Computed values

We ran r²SCAN on HSE06 geometries on a C_O center in monoclinic ZrO2 (charge +2, spin 1, on the O site with 3 Zr at a mean 2.09 Å, about C1 symmetry, nucleus: O with 3 Zr at 2.04 to 2.14 Å, 2.71 Å from the atom with the most spin) (remark: this charge is never the stable one; the ground state is unsure; in a test radical the isotropic part was over 25% off the all-electron value) and found that its ¹⁷O hyperfine coupling (A_xx + A_yy + A_zz)/3 is -10.3 MHz and its anisotropic ¹⁷O hyperfine coupling constant b (A∥ = a + 2b) is -4.24 MHz. When the reaction cyclo[CH(SiI2)CHCHCHCH]* → (Cp)* + SiI2* on Si-terminated hexagonal MoSi2(10-11) is calculated with RPBE//rev-vdW-DF2 (remark: the surface itself rearranges), the forward activation barrier from the adsorbed reactant is 0.78 eV. When an O vacancy (charge +1; the missing O was bonded to 1 Ga and 3 Zn; nearest metals Ga at 1.8 Å, Zn at 2.5 Å, Zn at 2.5 Å, Zn at 2.7 Å and Zn at 3.7 Å) in low-density amorphous InGaZnO4 (5.24 g/cm³) is calculated with DFT (r2SCAN) (remark: not checked against measurements; a learned potential made the glass; this form is never the stable one in HSE06), the standard deviation σ of the entire In, Ga and H hyperfine pattern in ESR is 104.1 mT, the second-moment width √M_2 of the full In, Ga and H ESR hyperfine envelope omitting the nucleus with the largest share of M_2 is 10.8 mT and the spin participation ratio (as a fraction of a cell of about 170 atoms) is 0.026. When gaseous WOBr2 is calculated with PBE0-D3(BJ) (remark: a ground state's spin is unsure), the energy of the broken-symmetry singlet relative to the triplet is 17.2 kJ/mol. We ran r²SCAN+rVV10 on a gain peak (mostly the O-H stretch of hydrogen-bonded OH bonded to Si; the lower in wavenumber of 2 such) in the infrared difference spectrum (after less before, reacting groups only, field normal to the surface, 20 cm-1 line width) of the step O-H* + Hf(NEtMe)4 → O-Hf(NEtMe)3* + HNEtMe on OH-terminated amorphous SiO2 (4.1 OH nm⁻²) (1.5 nm² surface cell) (remark: such values missed their lab check in r2SCAN+rVV10; one small patch, and a learned potential made the glass; the product may have lower forms) and found that its harmonic wavenumber is 2432 cm⁻¹. When an O atom (neighbours Ga at 1.86 Å (which has 4 O), Ga at 1.88 Å (4 O), Ga at 1.94 Å (6 O)) in amorphous Ga2O3 (defect-free, quenched sample 2, 1 eV broadening, energy scale calibrated to ZnO's measured peak) is calculated with r²SCAN with a full core hole (remark: such values missed their lab check; a learned potential made the glass), the leading-edge position of the O K-edge XAS at σ_abs = 0.25 Mb is 533.07 eV, the O K-edge XAS intensity-weighted average energy (IWAE, 528–548 eV) is 538.88 eV, the photon energy of the 1st of 4 absorption maxima at the oxygen K edge is 535.5 eV, the O K-edge absorption peak energy (2nd of 4 peaks) is 538.5 eV, the photon energy at the 3rd of 4 O K-edge absorption maxima is 545.3 eV and the O K-edge NEXAFS peak position (4th of 4) is 547.1 eV. We ran hybrid DFT (HSE06) on a Ga_N center in wurtzite GaN (charge 0, spin 1, about C3v symmetry, nucleus: N with 4 Ga at 1.92 to 1.97 Å, 3.39 Å from the atom with the most spin, mean of 3 alike) (remark: the sign means little, as η is near 1) and found that its ¹⁴N quadrupole coupling constant e²qQ/h is 0.53 MHz and its asymmetry of the EFG tensor is 0.99. When the reaction [C5H9O2]* + MoCl5 → Cl* + [C5H9O2]MoCl4 at a full inhibitor layer of pivalic acid (bound by tBuCOOH + OH* → C5H9O2* + H2O; 3.6 per nm²), less one molecule per cell, on a-Al2O3 with a surface OH coverage of 7.2 per nm² (surface cell area 1.11 nm²) is calculated with r²SCAN+rVV10 (remark: not checked against measurements; one patch of a glass that a learned potential made; the slab has a lower form), the reaction energy including product desorption, relative to the separated reactants is 0.03 eV.